First-principles data

Q: What does r²SCAN+rVV10 give for SnSr3Te4 in P4/mmm, No. 123?
A: The E_form is -1.58 eV per atom.

Task: estimate the r²SCAN result for RhIn7GeO8 in F-43m, No. 216.
Answer: E_form -1.54 eV per atom

Q: What does r²SCAN give for SiO2 in I-42d, No. 122?
A: The E_form is -3.02 eV per atom.
In the lab, SiO2 (phase not stated) shows a formation enthalpy of -910.9 kJ/mol (298.15 K, solid).

Task: estimate the r²SCAN result for ZnNaP in P4/nmm, No. 129.
Answer: E_form -0.53 eV per atom

Q: What does r²SCAN give for vesignieite BaCu3V2O10H2 in C2/m, No. 12?
A: The E_form is -1.86 eV per atom.

Task: estimate the r²SCAN result for ordered Ba0.5Sr0.5ZnOSe in P3m1, No. 156.
Answer: E_form -1.99 eV per atom

Q: What does r²SCAN+rVV10 give for AuTlCl4 in C2/c, No. 15?
A: The E_form is -0.79 eV per atom.

Q: What does r²SCAN give for Zn2Sn2As3N in C2?
A: The E_form is -0.13 eV per atom.

Task: estimate the r²SCAN+rVV10 result for CeRbTe2 in R-3m, No. 166.
Answer: E_form -1.67 eV per atom

Task: estimate the r²SCAN result for MgV2O6 in C2/c.
Answer: E_form -2.68 eV per atom
Experiment gives MgV2O6 (C2/m) a formation enthalpy of -2202 kJ/mol (298 K).

Q: What does r²SCAN+rVV10 give for AlTlSe2 in I4/mcm, No. 140?
A: The E_form is -0.88 eV per atom.

Task: estimate the r²SCAN+U result for SrVAs2O8 in C2/m, No. 12.
Answer: E_form -2.12 eV per atom

Q: What does r²SCAN give for Ru2Sr2O7 in Fd-3m, No. 227?
A: The E_form is -1.89 eV per atom.

Q: What does r²SCAN give for Pt3Sr2O8 in R-3m, No. 166?
A: The E_form is -1.49 eV per atom.

Task: estimate the r²SCAN result for AgCaAsO4 in Cmcm, No. 63.
Answer: E_form -1.84 eV per atom

Task: estimate the r²SCAN+rVV10 result for InTe in P6_3/mmc, No. 194.
Answer: E_form -0.44 eV per atom
In experiments on InTe (I4/mcm), the formation enthalpy is -17.2 kcal/mol (298 K).

Q: What does r²SCAN+U give for AgMoS2O8 in C2/m, No. 12?
A: The E_form is -1.52 eV per atom.

Q: What does r²SCAN+U give for inverse spinel Fe2NiO4 in Imma, No. 74?
A: The E_form is -1.60 eV per atom.
Measurements on Fe2NiO4 (cubic, Fd-3m) find a formation enthalpy of -1.595 eV/atom.

Q: What does r²SCAN give for WZnN2 in P6_3mc, No. 186?
A: The E_form is -0.44 eV per atom.

Q: What does r²SCAN+rVV10 give for BaGaAlSe4 in P4/nbm?
A: The E_form is -1.39 eV per atom.

Q: What does r²SCAN give for Au2P3 in C2/m, No. 12?
A: The E_form is -0.17 eV per atom.
When it is measured, the formation enthalpy is -97.5 kJ/mol, or -0.202 eV/atom (298 K, relative to white phosphorus).

Task: estimate the r²SCAN result for CrCsP2S7 in C2, No. 5.
Answer: E_form -0.75 eV per atom

Q: What does r²SCAN give for Sn3Zn2O8 in C2/m, No. 12?
A: The E_form is -1.71 eV per atom.

Task: estimate the r²SCAN result for RhInBa3O6 in R-3c, No. 167.
Answer: E_form -2.31 eV per atom

Q: What does r²SCAN+U give for beta-V2O5P in I4_1/amd, No. 141?
A: The E_form is -2.52 eV per atom.

Task: estimate the r²SCAN+rVV10 result for GaYI in P-3m1, No. 164.
Answer: E_form -1.23 eV per atom

Q: What does r²SCAN give for NiEr2As2 in P6_3/mmc, No. 194?
A: The E_form is -1.41 eV per atom.

Task: estimate the r²SCAN+rVV10 result for ZrSeS in P2_1/m, No. 11.
Answer: E_form -1.68 eV per atom

Q: What does r²SCAN give for VRuAs in F-43m?
A: The E_form is -0.46 eV per atom.

Task: estimate the r²SCAN result for ZrGe in Pnma, No. 62.
Answer: E_form -0.88 eV per atom

Task: estimate the r²SCAN result for BiAg2LaO2Se2 in P4mm, No. 99.
Answer: E_form -1.46 eV per atom

Task: estimate the r²SCAN result for Ca2MgN2 in P21/c.
Answer: E_form -0.91 eV per atom